crystal & space group & system & functional & remark & result \\
\hline
Cs(110) slab & Fm$\bar{3}$m & terminated by a half-occupied layer of Cs, with Cs beneath & r2SCAN & - & mean in-plane tensile surface stress 0.0 N/m \\
Ba2TiSnO6 & Fm-3m & O vacancy & r2SCAN with HSE06 band edges & further charges may be stable & spectral width of the emission at T = 300 K (h⁺ capture, initial q = 0) 0.66 eV \\